First-principles data

Within PBEsol, Be4ReGa in F-43m, #216 is found to have a lattice parameter a of 6.194 Å, a mass density of 8.163 g/cm^3 and a mean nearest-neighbour (NN) spacing of 2.279 Å.